Simulation summary

Formula	Theory	Lowest optical phonon at the zone centre (negative if imaginary) [cm⁻¹]
MoSi2-type Au2Al	SevenNet-0 (machine-learned potential)	46.89